Calculated properties

| Formula | Symmetry | System | Method | Result |
|---|---|---|---|---|
| orthorhombic Co3Pd | Imm2, #44 | - | PBEsol | density of electronic states g(E) within roughly 0.2 eV on either side of the Fermi level 0.895 states/eV per atom; ⟨vF⟩ 3.381 10⁵ m/s; spin polarisation in the vicinity of the Fermi level -68.95 %; maximum local spin moment 1.845 Bohr magnetons |
| rhombohedral Sc2LaAlO6 | R3, #146 | substitutional gallium impurity at the aluminum site (GaAl), sublattice concentration 1/4 | PBE | a-axis lattice constant 5.442 Å; unit cell dimension c 14.46 Å; mean distance between the dopant and its 6 nearest neighbours 2.071 Å; change in cell volume per atom 0.711 % |
| W3Ge2Si4 | Fmm2 | (010) surface, 6.9 Å film | PBE | surface formation energy 1.85 J m⁻² |
| hexagonal ReB2 | P63/mmc | neutral O interstitial, 54-atom cell | AM05 | density of electronic states g(E) within roughly 0.4 eV on either side of the Fermi level 0.207 states/eV per atom |